Calculated properties

At the r2SCAN meta-GGA level, triclinic Ag3Mo3O9(AsO4) (P-1, No. 2) shows a m_e* (2° from [100]) of 4.7 m_0 and an effective mass of electrons (20° from the normal to the a–c plane) of 37 m_0.

At the r2SCAN+rVV10 level, tetragonal Cs5I4F (I4, No. 79) shows a volume per atom of 49.5 Å³/atom.

At the r2SCAN meta-GGA level, hexagonal Hf2ZrB6 (P6/mmm, No. 191) shows a ΔH_f of -1.07 eV per atom.

At the r2SCAN meta-GGA level, trigonal Rb3Cd2SnF9 (P-3m1, No. 164) shows an in-plane (ab) hole effective mass of 1.3 m_0 and a c-axis hole effective mass of 2.4 m_0.

According to HSE06 hybrid DFT, rhombohedral FeVF6 (R-3, No. 148) has a largest magnitude of the magnetisation integrated over one Fe-centred atomic sphere of 4.14 Bohr magnetons and a largest magnitude of the magnetisation integrated over one V-centred atomic sphere of 1.51 Bohr magnetons.

According to r2SCAN+rVV10, (O2)BiF6 (P-1) has a shear modulus G of 10.1 GPa, a Young's modulus E of 25.9 GPa, a Poisson's ratio ν of 0.28, a theoretical density of 4.86 g/cm3, an incompressibility K of 18.9 GPa and a universal anisotropy index A^U of 1.6.

According to r2SCAN+U shifted to the HSE06 gap, Ruddlesden-Popper Sr3Cr2O7 (I4/mmm, No. 139) has an ordinary refractive index at 589 nm of 2.34 and a n (E ∥ c, λ = 589 nm) of 3.24.

At the r2SCAN meta-GGA level, tetragonal TaMnFe2C (P4/mmm, No. 123) shows a density of states at the Fermi energy of 0.40 per eV per atom.